{"compound": "Mn3SeO6", "space_group": "R3, #146", "system": "in the unit cell of Mn3WO6", "method": "GGA-PBE", "net spin moment [Bohr magnetons per atom]": 0.70}